First-principles data

| Compound | Symmetry | Theory | Result |
|---|---|---|---|
| Zn2PtCl8 | P-3, #147 | rev-vdW-DF2 | theoretical band-gap energy 0.58 eV |
| Ge: germanium with 1 F and 1 Ge added, in charge state +1, structure b66b7d | - | PBEsol | E − E$_{initial}$ -0.58 eV |